First-principles data

V_Se–N_Se vacancy–substitution complex, coplanar, in isolated monolayer 2H-WSe2 by r²SCAN+rVV10 (remark: a lower bound, as the guest's own compounds aren't counted; not checked against measurements) -> formation energy when neutral (W-rich, with N from N2 gas) 2.38 eV, formation energy when neutral (Se-rich, with N from N2 gas) 4.00 eV